Ba4Fe3NbO12 (R-3m) by r²SCAN+U => largest atomic moment 3.92 μB, magnetisation 0.00 T, lead of parallel spins over the best other order -41 meV per magnetic atom
K2O6TcU (P4/mbm) by r²SCAN => largest atomic moment 1.33 μB, magnetisation 0.03 T, size of the spin polarisation at Fermi level 75 %, lead of parallel spins over the best other order -296 meV per magnetic atom
Be4CoMn (F-43m) by r²SCAN => largest atomic moment 3.19 μB, magnetisation 0.93 T, size of the spin polarisation at Fermi level 59 %, lead of parallel spins over the best other order 129.6 meV per magnetic atom
CaMn3O12Si4 (Im-3) by r²SCAN+U => largest atomic moment 4.23 μB, magnetisation 0.33 T, lead of parallel spins over the best other order -6 meV per magnetic atom
Cs2F6FeLi (P-3m1) by HSE => largest atomic moment 4.10 μB, magnetisation 0.00 T, lead of parallel spins over the best other order 0.0 meV per magnetic atom
CsNaFe2S4 (P21) by r²SCAN => largest atomic moment 3.39 μB, magnetisation 0.00 T, lead of parallel spins over the best other order -544 meV per magnetic atom
As2FeV3 (P-4m2) by GGA-PBEsol (remark: the magnetic order is undecided) => largest atomic moment 0.32 μB, magnetisation 0.08 T, size of the spin polarisation at Fermi level 2 %, lead of parallel spins over the best other order 2 meV per magnetic atom
W4FeCoB4 (P4/mnc) by r²SCAN => largest atomic moment 2.29 μB, magnetisation 0.00 T, size of the spin polarisation at Fermi level 0.0 %, lead of parallel spins over the best other order -35 meV per magnetic atom
Au4GdSi2 (Cmmm) by GGA-PBE => largest atomic moment 6.93 μB, magnetisation 0.00 T, size of the spin polarisation at Fermi level 0.0 %, lead of parallel spins over the best other order -3 meV per magnetic atom
TlCuMnS2 (Cc) by r²SCAN => largest atomic moment 4.03 μB, magnetisation 0.00 T, lead of parallel spins over the best other order -127.4 meV per magnetic atom
CrF4Sr (I4/mcm) by GGA-PBE => largest atomic moment 3.00 μB, magnetisation 0.00 T, lead of parallel spins over the best other order -4 meV per magnetic atom
LiO5V2 (Cm) by r²SCAN+U (remark: the magnetic order is undecided) => largest atomic moment 0.63 μB, magnetisation 0.13 T, lead of parallel spins over the best other order 0.0 meV per magnetic atom